r2SCAN+rVV10 predicts that C28H32N2Si2 in No. 2 has an electron m* at 19° relative to [1−10] of 0.87 m₀, an electron m* at 12° relative to [011] of 3.4 m₀ and an electron m* at 20° relative to [110] of 22 m₀.

r2SCAN+rVV10 gives Ag2MnSnSe4 in Pmn21 an electron mass parallel to the a-axis of 0.15 m₀, an electron mass parallel to the c-axis of 0.15 m₀ and an effective electron mass in the b direction of 0.18 m₀.

DFT-r2SCAN gives MgZrO3 (magnesium zirconium trioxide) in No. 161 an effective mass of conduction electrons within the a–b plane of 2.0 m₀ and an electron mass parallel to the c-axis of 2.3 m₀.

r2SCAN+rVV10 predicts that SnNpLiCl6 in No. 163 has an effective mass of conduction electrons within the a–b plane of 41 m₀ and an electron mass parallel to the c-axis of 42 m₀.

r2SCAN+rVV10 gives Sb16Se21S3 in P-1 a conduction-band effective mass along the [110] axis of 0.17 m₀, an electron m* at 3° relative to [1−10] of 1.1 m₀ and an electron effective mass m_e* at 3° from the (001) normal of 4.6 m₀.

DFT-r2SCAN predicts that KTeO2F in No. 14 has a conduction-band effective mass at 2° from the a axis of 2.7 m₀, an effective electron mass in the b direction of 6.7 m₀ and an electron effective mass m_e* at 2° from the (001) normal of 17 m₀.

DFT-r2SCAN gives WSr2BaN4 in No. 31 an electron mass parallel to the c-axis of 0.67 m₀, an electron mass parallel to the a-axis of 0.80 m₀ and an effective electron mass in the b direction of 1.3 m₀.

r2SCAN+rVV10 predicts that Mg3(PO4)2·22H2O in No. 2 has an electron effective mass in a direction tilted 3 degrees from the c axis of 0.53 m₀ and an electron effective mass perpendicular to that direction of 0.51 m₀.

r2SCAN+rVV10 predicts that C12H10CuN6S2 in No. 15 has an electron mass parallel to the a-axis of 30 m₀.

r2SCAN+U+rVV10 gives CoC8O4F4·4H2O in P-1 an electron m* at 19° relative to [11−1] of 3.2 m₀, an electron m* at 16° relative to [101] of 11 m₀ and a conduction-band effective mass 13° off the ac-plane normal of 34 m₀.

DFT-r2SCAN gives AuTeO4 in No. 12 an effective mass of electrons normal to the (100) plane of 0.79 m₀, an effective electron mass in the b direction of 1.7 m₀ and an electron mass parallel to the c-axis of 2.8 m₀.

r2SCAN+U+rVV10 gives Mn2AgTl3Cl8 in No. 164 an effective mass of conduction electrons within the a–b plane of 1.7 m₀ and an electron mass parallel to the c-axis of 0.86 m₀.

r2SCAN+rVV10 predicts that MnSrBaSe3 in No. 62 has an effective electron mass in the b direction of 0.45 m₀, an electron mass parallel to the a-axis of 0.89 m₀ and an electron mass parallel to the c-axis of 1.0 m₀.

r2SCAN+rVV10 predicts that C5H5NICl (pyridine iodine monochloride) in No. 11 has an effective electron mass in the b direction of 3.9 m₀, an electron mass parallel to the c-axis of 3.9 m₀ and an effective mass of electrons normal to the (100) plane of 8.0 m₀.

DFT-r2SCAN predicts that GaBe2NaCl6 in No. 15 has an electron effective mass in a direction tilted 20 degrees from the c axis of 2.0 m₀, an electron m* at 5° relative to [101] of 5.0 m₀ and an effective electron mass in the b direction of 5.3 m₀.

DFT-r2SCAN gives ZnK2RbH5 in No. 140 an effective mass of conduction electrons within the a–b plane of 0.84 m₀ and an electron mass parallel to the c-axis of 0.54 m₀.